Formula	Case	Functional	Remark	Result
Be at the Cu Σ3 (111)[1-10] symmetric tilt GB (fcc)	solute concentration at the boundary of 1 atom/0.66 nm²	RPBE	only its sign in r2SCAN was checked against measurements	Rice-Wang change in the work of separation per solute atom (negative if embrittling) (solute left where the cleavage finds it) 0.18 eV
Ga solute at the Σ19 (116)/[1-10] symmetrical tilt grain boundary of bcc Mo	solute concentration at the boundary of 1 atom/0.61 nm²	RPBE	only its sign in r2SCAN was checked against measurements	Rice-Wang change in the work of separation per solute atom (negative if embrittling) (solute at its most stable site on either fracture surface) -0.84 eV